Simulation summary

## BaSrPt2Ga4 in Amm2
r²SCAN results
ratio of absorption cross-section to particle volume for a small sphere suspended in water at wavelengths of 400 to 700 nm: 25 μm²/μm³
ratio of absorption cross-section to particle volume for a small sphere suspended in water at wavelengths of 700 to 1350 nm: 6.1 μm²/μm³

## GaAu6Ba2Si in Fm-3m, #225
r²SCAN results
ratio of absorption cross-section to particle volume for a small sphere suspended in water at wavelengths of 400 to 700 nm: 23 μm²/μm³
ratio of absorption cross-section to particle volume for a small sphere suspended in water at wavelengths of 700 to 1350 nm: 7.2 μm²/μm³

## Y6GeC2Se3 in C2/m, #12
r²SCAN results
ratio of absorption cross-section to particle volume for a small sphere suspended in water at wavelengths of 400 to 700 nm: 13 μm²/μm³
ratio of absorption cross-section to particle volume for a small sphere suspended in water at wavelengths of 700 to 1350 nm: 5.1 μm²/μm³

## Pt6ZrHf in P4/mmm, #123
r²SCAN results
ratio of absorption cross-section to particle volume for a small sphere suspended in water at wavelengths of 400 to 700 nm: 6.6 μm²/μm³
ratio of absorption cross-section to particle volume for a small sphere suspended in water at wavelengths of 700 to 1350 nm: 1.3 μm²/μm³

## Pt4Ge2Bi3 in C2/m, #12
r²SCAN results
ratio of absorption cross-section to particle volume for a small sphere suspended in water at wavelengths of 400 to 700 nm: 12 μm²/μm³
ratio of absorption cross-section to particle volume for a small sphere suspended in water at wavelengths of 700 to 1350 nm: 4.0 μm²/μm³

## Ti2NbZn in P4/mmm
r²SCAN results
ratio of absorption cross-section to particle volume for a small sphere suspended in water at wavelengths of 400 to 700 nm: 13 μm²/μm³
ratio of absorption cross-section to particle volume for a small sphere suspended in water at wavelengths of 700 to 1350 nm: 5.0 μm²/μm³

## Au4AgCu7 in C2/m, #12
r²SCAN results
ratio of absorption cross-section to particle volume for a small sphere suspended in water at wavelengths of 400 to 700 nm: 25 μm²/μm³
ratio of absorption cross-section to particle volume for a small sphere suspended in water at wavelengths of 700 to 1350 nm: 2.5 μm²/μm³

## Zn5Ni5La2 in Pmmm, #47
r²SCAN results
ratio of absorption cross-section to particle volume for a small sphere suspended in water at wavelengths of 400 to 700 nm: 18 μm²/μm³
ratio of absorption cross-section to particle volume for a small sphere suspended in water at wavelengths of 700 to 1350 nm: 4.9 μm²/μm³